Simulation summary

formula	system	functional	remark	result
a-InGaZnO4	one Ne atom, at one cell's bottleneck, in a ring of 2 Ga, 3 In, 1 Zn and 6 O atoms, centred 1.75 Å from the nearest atom of the undisturbed glass, closest contact Ne to O 2.27 Å, at the transition state	r2SCAN+rVV10	a learned potential made the glass; bonds of the glass change; a lower path may be missing	highest harmonic frequency of the guest (host atoms fixed) 370 cm-1; 2nd highest harmonic vibrational wavenumber of the guest in the rigid glass 230 cm-1
amorphous Si44O66 cell representing SiOₓ at x = 1.5	one triplet O2 molecule, most favorable site in one cell, center to nearest glass atom 2.83 Å before insertion, shortest contact after insertion 2.88 Å for O–O, no thermal motion	r2SCAN+rVV10	the glass is a bond-switching model; the search can miss sites where the gas takes an electron or reacts	highest harmonic frequency of the guest (host atoms fixed) 1630 cm-1; 2nd highest harmonic vibrational wavenumber of the guest in the rigid glass 140 cm-1; ω_harm of the guest (3rd highest mode, fixed host) 120 cm-1; 4th highest harmonic frequency of the guest (host atoms fixed) 100 cm-1; 5th highest harmonic frequency of the guest (host atoms fixed) 90 cm-1; 6th highest harmonic frequency of the guest (host atoms fixed) 50 cm-1
a-GeO2	one Ar atom, solute at rest in its lowest-energy site in one amorphous cell, centred 3.15 Å from the nearest atom of the solute-free host, minimum solute–host separation r(Ar–O) = 3.17 Å	r2SCAN+rVV10	a learned potential made the glass	highest harmonic frequency of the guest (host atoms fixed) 70 cm-1; 2nd highest harmonic vibrational wavenumber of the guest in the rigid glass 40 cm-1; ω_harm of the guest (3rd highest mode, fixed host) 30 cm-1
borosilicate glass (Si30B8O72 model, Si:B = 15:4)	one N2 molecule, at one cell's bottleneck, in a ring of 7 Si, 3 B and 10 O atoms, centred 2.42 Å from the nearest atom of the undisturbed glass, closest contact N to B 2.66 Å, at the transition state	r2SCAN+rVV10	the glass is a bond-switching model	highest harmonic frequency of the guest (host atoms fixed) 2490 cm-1; 2nd highest harmonic vibrational wavenumber of the guest in the rigid glass 240 cm-1; ω_harm of the guest (3rd highest mode, fixed host) 200 cm-1; 4th highest harmonic frequency of the guest (host atoms fixed) 110 cm-1; 5th highest harmonic frequency of the guest (host atoms fixed) 90 cm-1
a-Nb2O5	one H2O molecule, TS geometry at one supercell's bottleneck, centred 1.93 Å from the nearest atom of the empty host, with a closest H–O contact of 1.69 Å	r2SCAN+rVV10	a learned potential made the glass; for the intact gas, which may also react with the glass	highest harmonic frequency of the guest (host atoms fixed) 3720 cm-1; 2nd highest harmonic vibrational wavenumber of the guest in the rigid glass 3420 cm-1; ω_harm of the guest (3rd highest mode, fixed host) 1610 cm-1; 4th highest harmonic frequency of the guest (host atoms fixed) 740 cm-1; 5th highest harmonic frequency of the guest (host atoms fixed) 600 cm-1; 6th highest harmonic frequency of the guest (host atoms fixed) 450 cm-1
a-Sc2O3	one triplet O2 molecule, at one cell's bottleneck, in a ring of 4 Sc and 4 O atoms, centred 1.84 Å from the nearest atom of the undisturbed glass, closest contact O to O 2.08 Å, at the transition state	r2SCAN+rVV10	a learned potential made the glass; bonds of the glass change; the search can miss sites where the gas takes an electron or reacts; for the intact gas, which may also react with the glass; the gas is partly an ion, which semilocal DFT favours; some of the gas's spin passes to the glass; a lower path may be missing	highest harmonic frequency of the guest (host atoms fixed) 900 cm-1; 2nd highest harmonic vibrational wavenumber of the guest in the rigid glass 560 cm-1; ω_harm of the guest (3rd highest mode, fixed host) 400 cm-1; 4th highest harmonic frequency of the guest (host atoms fixed) 370 cm-1; 5th highest harmonic frequency of the guest (host atoms fixed) 320 cm-1
hydrogenated amorphous silicon carbide (SiC:H) with 42% H (modelled as Si40C44H60)	one HCl molecule, at one cell's bottleneck, in a ring of 9 Si and 9 C atoms, centred 1.63 Å from the nearest atom of the undisturbed glass, closest contact H to H 1.46 Å, at the transition state	r2SCAN+rVV10	the glass is a bond-switching model; for the intact gas, which may also react with the glass	highest harmonic frequency of the guest (host atoms fixed) 2360 cm-1; 2nd highest harmonic vibrational wavenumber of the guest in the rigid glass 740 cm-1; ω_harm of the guest (3rd highest mode, fixed host) 520 cm-1; 4th highest harmonic frequency of the guest (host atoms fixed) 270 cm-1; 5th highest harmonic frequency of the guest (host atoms fixed) 180 cm-1
normal-density SiO2 continuous random network generated by bond switching	one Xe atom, at one cell's bottleneck, in a ring of 8 Si and 8 O atoms, centred 2.06 Å from the nearest atom of the undisturbed glass, closest contact Xe to O 2.81 Å, at the transition state	r2SCAN+rVV10	the glass is a bond-switching model	highest harmonic frequency of the guest (host atoms fixed) 160 cm-1; 2nd highest harmonic vibrational wavenumber of the guest in the rigid glass 80 cm-1
a-GeSe2	one N2 molecule, TS geometry at one supercell's bottleneck, centred 2.4 Å from the nearest atom of the empty host, with a closest N–Se contact of 2.90 Å	r2SCAN+rVV10	a learned potential made the glass; the top is approximate, as no saddle converged	highest harmonic frequency of the guest (host atoms fixed) 2450 cm-1; 2nd highest harmonic vibrational wavenumber of the guest in the rigid glass 220 cm-1; ω_harm of the guest (3rd highest mode, fixed host) 170 cm-1; 4th highest harmonic frequency of the guest (host atoms fixed) 150 cm-1; 5th highest harmonic frequency of the guest (host atoms fixed) 120 cm-1
amorphous MgAl2O4	one Ne atom, at one cell's lowest site, centred 2.33 Å from the nearest atom of the undisturbed glass, closest contact Ne to O 2.49 Å, at rest	r2SCAN+rVV10	a learned potential made the glass	highest harmonic frequency of the guest (host atoms fixed) 260 cm-1; 2nd highest harmonic vibrational wavenumber of the guest in the rigid glass 210 cm-1; ω_harm of the guest (3rd highest mode, fixed host) 130 cm-1
a-CaMgSi2O6	one H2O molecule, TS geometry at one supercell's bottleneck, centred 1.93 Å from the nearest atom of the empty host, with a closest H–O contact of 1.53 Å	r2SCAN+rVV10	a learned potential made the glass; bonds of the glass change; for the intact gas, which may also react with the glass; a lower path may be missing	7th highest harmonic frequency of the guest (host atoms fixed) 400 cm-1; 8th highest harmonic frequency of the guest (host atoms fixed) 340 cm-1
a-GeS2	one CO2 molecule, TS geometry at one supercell's bottleneck, centred 2.53 Å from the nearest atom of the empty host, with a closest O–S contact of 2.82 Å	r2SCAN+rVV10	a learned potential made the glass	7th highest harmonic frequency of the guest (host atoms fixed) 140 cm-1; 8th highest harmonic frequency of the guest (host atoms fixed) 60 cm-1